When Zn_Ga in zinc-blende gallium(III) antimonide (q = -1, defect density 1×10²⁰ cm⁻³, without phonon-carrier scattering) is calculated with PBEsol (partly with r²SCAN force constants) + T-matrix and Boltzmann transport (remark: the same calculation in r2SCAN missed its lab check on dopants that give free carriers; the defect's scattering is probably a little low; the host's gap nearly or wholly closes in this functional), the defect contribution to the mean phonon scattering rate at 0.5 THz is 0.011 ns⁻¹, the defect contribution to the mean phonon scattering rate at 1 THz is 0.34 ns⁻¹, the defect contribution to the mean phonon scattering rate at 1.5 THz is 5.1 ns⁻¹, the defect contribution to the mean phonon scattering rate at 2 THz is 5.4 ns⁻¹ and the defect contribution to the mean phonon scattering rate at 3 THz is 0.51 ns⁻¹. We ran RPBE on Br2 on the bare TiN(100) surface (coverage 0.86 per nm², reacted: split into 2 × Br (on Ti), 1 Br-Br bond opened) (remark: the same calculation in r2SCAN+rVV10 missed its lab check) and found that its reactive adsorption energy from the gas (negative if exothermic) is -3.78 eV. We ran r2SCAN meta-GGA on trisilicon tetranitride [P6_3/m] (β-Si3N4 type, under purely uniaxial compressive stress along [2-1-10]) (remark: the structure may change to another form before the highest stress; past the peak, where the crystal may have given way) and found that its σ_true (compression positive) at compressive strain ε = 26% is 25.5 GPa. When N2O adsorbed on OH-terminated 4H-SiC(0001), with one OH on each top Si atom (not dissociated, surface concentration 1.02E14 cm-2) is calculated with ωB97M-V//r²SCAN+rVV10 (remark: not checked against measurements; an idealized termination), the binding energy to the surface (negative if bound) is -0.23 eV. We ran r²SCAN+rVV10 on In single atom on freestanding graphene with a V6 hole (one C6 ring removed) edged by 6 substitutional N atoms (at the relaxed adatom position) (remark: this method missed its lab check) and found that its absolute out-of-plane displacement from the sheet mid-plane is 0.79 Å. We ran r2SCAN meta-GGA on an ordered alloy with carbon at a site fraction x = 1/8 on the aluminum sublattice of aluminium nitride [P6_3mc] (wurtzite, charge-neutral Al7CN8 supercell, space group P3m1, uniaxial tension along [0001], other stress components relaxed) (remark: run without spin, though a magnetic state lies lower at the highest stress; past the peak, where the crystal may have given way) and found that its transverse strain along [2-1-10] at 8.8% tensile strain is -1.6 %. We ran LAK on Au2SrGe2 [I4/mmm] (r2SCAN-optimized geometry) and found that its mean Fermi velocity vF is 9.88 ×10⁵ m/s. We ran transition-state theory on optB88-vdW//r²SCAN+rVV10 (no better than guessing on published processes) on the initial uptake of tetrakis(dimethylamido)hafnium after the inhibitor 3-hexyne (100 Pa; a full layer wherever it stays) on bare W(110) versus amorphous Ta2O5 with 4.7 OH per nm² (precursor at 10 Pa) (remark: r2SCAN+rVV10 missed its lab check on sticking probabilities; first steps on ideal surfaces, not a film's selectivity; one patch of a glass that a learned potential made; the slab has a lower form; this approach missed its lab check on selectivity; uptake on Ta2O5 may be too high; uptake on W(110) is rough) and found that its decadic logarithm of the uptake rate ratio r(W(110))/r(Ta2O5) at 150 °C is -20.1, its decadic logarithm of the uptake rate ratio r(W(110))/r(Ta2O5) at 250 °C is -18.3 and its decadic logarithm of the uptake rate ratio r(W(110))/r(Ta2O5) at 350 °C is -17.1. We ran DD-r²SCAN on F_i in monoclinic zirconium(IV) oxide [P2_1/c] (net magnetization 2 μB (q = +1), 1 μB (q = 0), metastable geometry for q = +1) (remark: the same atoms are lower as another defect; such values missed their lab check) and found that its emission FWHM at 0 K for electron capture in charge state +1 is 0.58 eV. When an In atom (with a share of the trapped electrons; neighbours O at 2.13, 2.17, 2.39 and 2.42 Å; nearest metal Zn at 2.63 Å; 2.0 Å from the defect) at an O vacancy (charge 0; the missing O was bonded to 3 In and 1 Zn; nearest metals Zn at 1.5 Å, In at 2.0 Å, In at 2.4 Å, In at 2.7 Å and In at 3.4 Å) in amorphous multicomponent oxide with In, Ga and Zn cations in a mole ratio of 3:1:2 is calculated with r2SCAN meta-GGA (remark: not checked against measurements; a learned potential made the glass; includes a lasting rearrangement of the glass; with the core hole its sign may differ), the initial-state In 1s core-level binding energy shift relative to the In average in the defect-free film is 0.18 eV and the change in the atom's initial-state In 1s binding energy on introducing the defect is 0.23 eV. When the initial uptake of MoOCl4 with no inhibitor on Ru(0001), with a quarter layer of O in hcp hollows (2×2) versus amorphous SiO2 with 4.1 OH per nm² (precursor partial pressure 10 Pa) is calculated with transition-state theory on r²SCAN+rVV10 (no better than guessing on published processes) (remark: this method missed its lab check on sticking probabilities; first steps on ideal surfaces, not a film's selectivity; one patch of a glass that a learned potential made; the slab has a lower form; this approach missed its lab check on selectivity; uptake on O-covered Ru may be too high), the log10 of the uptake rate on O-covered Ru over that on SiO2 (250 °C) is 1.2, the log10 of the uptake rate on O-covered Ru over that on SiO2 (400 °C) is 1.8 and the log10 of the uptake rate on O-covered Ru over that on SiO2 (550 °C) is 2.3. When an isolated pair of neutral K and Os atoms (lowest electronic state found, classical scattering by the repulsive part of the potential, K striking Os at rest, by laboratory energy) is calculated with scalar-relativistic r²SCAN (remark: not checked against measurements), the elastic stopping cross section at 121 eV is 142 eV Å², the elastic stopping cross section at 362 eV is 270 eV Å², the elastic stopping cross section at 1206 eV is 498 eV Å² and the elastic stopping cross section at 3617 eV is 779 eV Å². When Br trapped at a vacancy in Rh [Fm-3m] (Br next to 12 Rh) is calculated with r2SCAN meta-GGA, the lowest of the three local vibrational mode energies of Br (host atoms fixed) is 9 meV, the Br vibrational energy ħω (middle of three modes, frozen host lattice) is 9 meV and the vibrational quantum hν of Br in a rigid host (stiffest of three modes) is 9 meV. We ran ωB97X-D3(BJ) on gaseous ScO(OH)⁺ (doublet, cation of: hydroxooxoscandium) and found that its harmonic normal-mode frequency no. 1 of 6 counted from the lowest is 154 cm^-1, its harmonic normal-mode frequency no. 2 of 6 counted from the lowest is 395 cm^-1, its harmonic normal-mode frequency no. 3 of 6 counted from the lowest is 456 cm^-1, its harmonic normal-mode frequency no. 4 of 6 counted from the lowest is 732 cm^-1, its harmonic normal-mode frequency no. 5 of 6 counted from the lowest is 862 cm^-1 and its harmonic normal-mode frequency no. 6 of 6 counted from the lowest is 3889 cm^-1. We ran RPBE on the asymmetric 33.6° grain boundary (-2 -13 5)/(-3 -3 2) (Σ33) in CsCl-type IrAl (remark: not checked against measurements; a lower structure may exist) and found that its GBE is 1.26 J m⁻². When the gas-phase dissociative ionization e⁻ + Si(O)MeCl → SiOCl + CH3⁺ + 2 e⁻ is calculated with B2GP-PLYP-D3(BJ)//ωB97X-D3(BJ) (remark: not checked against measurements), the thermochemical threshold Eth(0 K) is 13.36 eV. We ran r²SCAN+rVV10 on the reaction Si-H + H2 → Si-H + H2 of one molecule with one Si-H bond in hydrogenated amorphous silicon carbonitride (SiCN:H) with 39% H (modelled as Si36N22C28H54) (at one 1.48 Å bond picked for a low transition state, with the attacked Si bonded to 1 H and 3 C, and the leaving H to 1 Si, at the transition state) (remark: the glass is a bond-switching model; other bonds change too; the highest of 2 saddles) and found that its leaving-group distance d(Si–H_lg) at the attacked Si is 1.96 Å, its distance between the attacked Si and the attacking H of the molecule is 2.79 Å, its attacking hydrogen–transferred hydrogen separation is 1.31 Å and its d(H_leaving–H_transferred) is 0.82 Å. We ran RPBE//r²SCAN+rVV10 on dimethylbis(methylcyclopentadienyl)hafnium adsorbed on bare (111) face of platinum (slab cell with a surface area of 1.07 nm²) (remark: not checked against measurements; a lower, reacted state exists; its electronic state is in doubt) and found that its adsorption energy for molecular (undissociated) adsorption, negative if favorable is 0.89 eV. When the gas-phase reaction Ba(OiPr)2 → Ba(OiPr) + OiPr is calculated with a collision-limit estimate on PBE0-D3(BJ) (remark: not checked against measurements), the upper limit of log10 k∞ (k∞ in s⁻¹) at 200 °C is -22.9, the upper limit of log10 k∞ (k∞ in s⁻¹) at 300 °C is -15.6 and the upper limit of log10 k∞ (k∞ in s⁻¹) at 400 °C is -10.5. We ran r²SCAN-D4/SMD//B3LYP-D4 with 12 explicit outer waters on [GeF4(OH)2]2- + HF = [GeF5(OH)]2- + H2O (aqueous) (remark: not checked against measurements, and ωB97M-V/SMD's mean absolute error on binding constants is 1.8 log units) and found that its log K at 25 °C is 5.0. We ran TASK on near-interface H interstitial in nitrided SiO2/4H-SiC on the polar faces (depth 3.5 Å in a-SiO2 from interface 1, Si-face 4H-SiC(0001)/nitrided SiO2, binds to 1 C in charge state +1 and to 1 Si in charge state -1) (remark: one site in one model; its depth differs with its charge; the same calculation in HSE06 missed its lab check) and found that its effective correlation energy U_eff at charge state 0 is -3.40 eV. We ran DD-PBE0 on H_i in a-Ga-Zn-O (Ga:Zn = 1:2) (156-atom supercell, sample 2) (remark: a learned potential made the glass; the activation energy is too high, to judge by measurements) and found that its percolation barrier for migration, referenced to the deepest site, charge +1 is 1.62 eV. We ran scalar-relativistic r²SCAN on an isolated Ge⁰–Xe⁰ atom pair (lowest state found, φ defined by V(r) = (Z_1Z_2e²/4πε_0r)φ(r)) (remark: not checked against measurements) and found that its V(r)/[Z₁Z₂e²/(4πε₀r)] at a separation of 0.7 Å is 0.0235, its V(r)/[Z₁Z₂e²/(4πε₀r)] at a separation of 0.8 Å is 0.0164, its V(r)/[Z₁Z₂e²/(4πε₀r)] at a separation of 0.9 Å is 0.0114, its V(r)/[Z₁Z₂e²/(4πε₀r)] at a separation of 1 Å is 0.00808, its V(r)/[Z₁Z₂e²/(4πε₀r)] at a separation of 1.1 Å is 0.00588 and its V(r)/[Z₁Z₂e²/(4πε₀r)] at a separation of 1.2 Å is 0.00436. We ran RPBE ΔSCF on r²SCAN+rVV10 geometries on a Hf atom (in Cl3Hf; bonded to 3 Cl, and to 4 Mo of the surface) of the adsorbed product of the step HfCl4 → HfCl3* + Cl* on adsorbate-free Mo (110) facet (coverage 0.89 × 10¹⁴ cm⁻²) (remark: its lab check passed, but had no case like this; its calibration, in a metal, may not carry over; the product may have lower forms; less sure for a transition metal in a compound) and found that its EB(Hf 4f7/2) (EF = 0, calibrated to one experimental line) is 15.37 eV.